Calculated properties

At the HSE06 on r2SCAN geometries level, an In atom (bonded to 6 O; 3.49 Å from the defect) at an O vacancy holding one H (charge -1; as H on metal; the missing O was bonded to 4 In; nearest metals In at 2.1 Å, In at 2.2 Å, In at 2.3 Å, In at 2.4 Å and Ga at 2.7 Å) in amorphous In-Ga mixed oxide with a molar In-to-Ga ratio of 2:1 (remark: such values missed their lab check, which had only other elements; a learned potential made the glass; it may ionize in a larger cell; metals trap two of the electrons, and in HSE06 such forms are almost never as stable as charge +1; the sign means little, as η is near 1) shows a quadrupole coupling C_Q of ¹¹⁵In of -99 MHz.
At the LAK on r2SCAN geometries level, an In atom (bonded to 5 O; to 6 O without the defect; 2.37 Å from the defect) at an O vacancy with one H 4.1 Å away (charge -1; as H on metal; the missing O was bonded to 2 Ga and 1 Zn; the metals nearest to the vacant site are In at 2.0 Å, In at 2.1 Å, In at 2.4 Å, Ga at 2.8 Å and Ga at 3.5 Å) in amorphous InGaZnO4 (remark: such values missed their lab check, which had only other elements; a learned potential made the glass; it may ionize in a larger cell; metals trap two of the electrons, and in HSE06 such forms are almost never as stable as charge +1) shows a quadrupole coupling C_Q of ¹¹⁵In of -343 MHz.
At the HSE06 on r2SCAN geometries level, an In atom (bonded to 6 O at 2.08 to 2.35 Å) in amorphous indium gallium zinc oxide with an atomic ratio of In:Ga:Zn = 3:2:1 (defect-free, melt-quenched sample 3) (remark: such values missed their lab check, which had only other elements; a learned potential made the glass) shows a quadrupole coupling C_Q of ¹¹⁵In of -252 MHz.
At the HSE06 on r2SCAN geometries level, an In atom (bonded to 6 O; 3.94 Å from the defect) at interstitial H (charge -1; as H on metal; nearest metals In at 1.8 Å, In at 2.7 Å, Zn at 2.9 Å, In at 2.9 Å and Zn at 3.5 Å) in amorphous In-Zn mixed oxide with a molar In-to-Zn ratio of 1:1 (remark: such values missed their lab check, which had only other elements; a learned potential made the glass; the structure isn't a minimum in HSE06; usually not the lowest form at this charge) shows a quadrupole coupling C_Q of ¹¹⁵In of -427 MHz.
At the HSE06 on r2SCAN geometries level, an In atom (bonded to 4 O and 2 H; to 5 O without the defect; 1.94 Å from the defect) at an O vacancy holding two H (charge 0; as two H on metals; the missing O was bonded to 3 In and 1 Ga; nearest metals In at 1.9 Å, In at 2.1 Å, Ga at 2.4 Å, In at 2.5 Å and In at 3.9 Å) in amorphous In-Ga oxide (In:Ga = 1:1) (remark: such values missed their lab check, which had only other elements; a learned potential made the glass) shows a quadrupole coupling C_Q of ¹¹⁵In of -250 MHz.
At the HSE06 on r2SCAN geometries level, an In atom (with a share of the trapped electrons; neighbours O at 2.12, 2.26, 2.41, 2.46 and 2.53 Å; nearest metal Ga at 3.24 Å; 1.85 Å from the defect) at an O vacancy (charge 0; the missing O was bonded to 2 In and 1 Ga; nearest metals In at 1.9 Å, In at 2.1 Å, Ga at 2.1 Å, In at 3.4 Å and In at 3.5 Å) in amorphous In-Ga oxide (In:Ga = 3:1) (remark: such values missed their lab check, which had only other elements; a learned potential made the glass; it may ionize in a larger cell) shows a quadrupole coupling C_Q of ¹¹⁵In of -120 MHz and a field-gradient asymmetry η of 0.74.
According to LAK on r2SCAN geometries, an In atom (bonded to 5 O; 3.61 Å from the defect) at an O vacancy holding two H (charge 0; as two H on metals; the missing O was bonded to 2 Ga; nearest metals Ga at 1.7 Å, Ga at 1.9 Å, Ga at 2.6 Å, In at 3.4 Å and In at 3.5 Å) in amorphous In-Ga mixed oxide with a molar In-to-Ga ratio of 1:2 (remark: such values missed their lab check, which had only other elements; a learned potential made the glass; includes a lasting rearrangement of the glass) has a quadrupole coupling C_Q of ¹¹⁵In of -202 MHz.
At the HSE06 on r2SCAN geometries level, an In atom (bonded to 4 O; 2.75 Å from the defect) at interstitial H (charge +1; as a hydroxyl; nearest metals Zn at 2.4 Å, Ga at 2.4 Å, Zn at 2.6 Å, In at 2.7 Å and Ga at 3.3 Å) in amorphous indium gallium zinc oxide with an atomic ratio of In:Ga:Zn = 1:1:4 (remark: such values missed their lab check, which had only other elements; a learned potential made the glass; includes a lasting rearrangement of the glass) shows a quadrupole coupling C_Q of ¹¹⁵In of 225 MHz.
At the r2SCAN level, an In atom (bonded to 6 O at 2.12 to 2.30 Å) (the lower in coupling of 2 such) in amorphous In-Zn mixed oxide with a molar In-to-Zn ratio of 2:1 (defect-free, melt-quenched sample 8) (remark: such values missed their lab check, which had only other elements; a learned potential made the glass) shows a quadrupole coupling C_Q of ¹¹⁵In of 47 MHz and a field-gradient asymmetry η of 0.83.
At the LAK on r2SCAN geometries level, an In atom (bonded to 6 O; 3.86 Å from the defect) at interstitial H (charge -1; as H on metal; nearest metals In at 1.8 Å, In at 2.8 Å, Zn at 2.9 Å, Ga at 3.2 Å and In at 3.2 Å) in amorphous In-Ga-Zn oxide (In:Ga:Zn = 10:1:1) (remark: such values missed their lab check, which had only other elements; a learned potential made the glass; usually not the lowest form at this charge; includes a lasting rearrangement of the glass; the sign means little, as η is near 1) shows a quadrupole coupling C_Q of ¹¹⁵In of -212 MHz.
At the r2SCAN level, an In atom (bonded to 6 O; 2.58 Å from the defect) at an O vacancy holding two H (charge +2; as one H on metal and a hydroxyl; the missing O was bonded to 3 Ga; nearest metals Ga at 1.5 Å, Zn at 2.9 Å, Ga at 3.0 Å, Ga at 3.0 Å and Ga at 3.0 Å) in amorphous indium gallium zinc oxide with an atomic ratio of In:Ga:Zn = 1:4:1 (remark: such values missed their lab check, which had only other elements; a learned potential made the glass; includes a lasting rearrangement of the glass; the sign means little, as η is near 1) shows a quadrupole coupling C_Q of ¹¹⁵In of -164 MHz and a field-gradient asymmetry η of 0.97.
At the r2SCAN level, an In atom (bonded to 6 O at 2.14 to 2.25 Å) in amorphous indium gallium zinc oxide with an atomic ratio of In:Ga:Zn = 4:1:1 (defect-free, melt-quenched sample 5) (remark: such values missed their lab check, which had only other elements; a learned potential made the glass) shows a quadrupole coupling C_Q of ¹¹⁵In of 153 MHz and a field-gradient asymmetry η of 0.45.
At the HSE06 on r2SCAN geometries level, an In atom (bonded to 6 O; to 5 O without the defect; 2.68 Å from the defect) at interstitial H (charge +1; as a hydroxyl; nearest metals Ga at 2.5 Å, Ga at 2.5 Å, Zn at 2.6 Å, In at 2.7 Å and In at 2.7 Å) in amorphous indium gallium zinc oxide with an atomic ratio of In:Ga:Zn = 2:1:2 (remark: such values missed their lab check, which had only other elements; a learned potential made the glass; includes a lasting rearrangement of the glass) shows a quadrupole coupling C_Q of ¹¹⁵In of 188 MHz.
According to HSE06 on r2SCAN geometries, an In atom (bonded to 6 O at 2.08 to 2.58 Å) in amorphous In-Zn oxide (In:Zn = 5:1) (defect-free, quenched sample 7) (remark: such values missed their lab check, which had only other elements; a learned potential made the glass) has a quadrupole coupling C_Q of ¹¹⁵In of -266 MHz.
According to HSE06 on r2SCAN geometries, an In atom (bonded to 6 O at 2.06 to 2.46 Å) in amorphous In-Zn mixed oxide with a molar In-to-Zn ratio of 1:2 (defect-free, melt-quenched sample 7) (remark: such values missed their lab check, which had only other elements; a learned potential made the glass) has a quadrupole coupling C_Q of ¹¹⁵In of -283 MHz.
At the HSE06 on r2SCAN geometries level, an In atom (bonded to 5 O at 2.07 to 2.25 Å) in amorphous indium gallium zinc oxide with an atomic ratio of In:Ga:Zn = 2:1:3 (defect-free, melt-quenched sample 5) (remark: such values missed their lab check, which had only other elements; a learned potential made the glass) shows a quadrupole coupling C_Q of ¹¹⁵In of 244 MHz.
At the r2SCAN level, an In atom (bonded to 6 O; 3.24 Å from the defect) at interstitial H (charge -1; as a hydroxyl; nearest metals Zn at 2.3 Å, In at 2.5 Å, Ga at 2.8 Å, In at 3.0 Å and Zn at 3.2 Å) in amorphous indium gallium zinc oxide with an atomic ratio of In:Ga:Zn = 5:1:6 (remark: such values missed their lab check, which had only other elements; a learned potential made the glass; it may ionize in a larger cell; metals trap two of the electrons, and in HSE06 such forms are almost never as stable as charge +1; includes a lasting rearrangement of the glass; the sign means little, as η is near 1) shows a quadrupole coupling C_Q of ¹¹⁵In of -114 MHz and a field-gradient asymmetry η of 0.93.
According to LAK on r2SCAN geometries, an In atom (bonded to 7 O; 3.72 Å from the defect) at an O vacancy holding one H (charge -1; as H on metal; the missing O was bonded to 1 In and 2 Ga; nearest metals Ga at 1.9 Å, Ga at 2.0 Å, In at 2.3 Å, In at 3.0 Å and Zn at 3.5 Å) in amorphous indium gallium zinc oxide with an atomic ratio of In:Ga:Zn = 2:1:1 (remark: such values missed their lab check, which had only other elements; a learned potential made the glass; it may ionize in a larger cell; metals trap two of the electrons, and in HSE06 such forms are almost never as stable as charge +1) has a quadrupole coupling C_Q of ¹¹⁵In of -265 MHz.
At the r2SCAN level, an In atom (bonded to 5 O at 2.06 to 2.18 Å) in amorphous indium gallium zinc oxide with an atomic ratio of In:Ga:Zn = 2:3:1 (defect-free, melt-quenched sample 7) (remark: such values missed their lab check, which had only other elements; a learned potential made the glass) shows a quadrupole coupling C_Q of ¹¹⁵In of 109 MHz and a field-gradient asymmetry η of 0.78.
According to r2SCAN, an In atom (bonded to 6 O; 3.89 Å from the defect) at interstitial H (charge -1; as H on metal; nearest metals In at 2.1 Å, In at 2.2 Å, In at 2.4 Å, In at 2.5 Å and In at 3.2 Å) in In$_{2}$O$_{3}$ in the amorphous phase (remark: such values missed their lab check, which had only other elements; a learned potential made the glass; usually not the lowest form at this charge; includes a lasting rearrangement of the glass) has a quadrupole coupling C_Q of ¹¹⁵In of -109 MHz and a field-gradient asymmetry η of 0.45.